r2SCAN meta-GGA run on hexagonal Re7CN2 [P-6m2] finished: crystallographic density Dx = 18.95 g/cm3, energy relative to the most stable decomposition products = 5 meV per atom, cohesive energy (E_coh) = 7.09 eV atom⁻¹, electronic density of states at the Fermi level N(EF) = 0.29 per eV per atom
r2SCAN meta-GGA run on orthorhombic YPd2Ga [Pnma] finished: crystallographic density Dx = 8.46 g/cm3, energy relative to the most stable decomposition products = -16 meV per atom, cohesive energy (E_coh) = 4.71 eV atom⁻¹, electronic density of states at the Fermi level N(EF) = 0.57 per eV per atom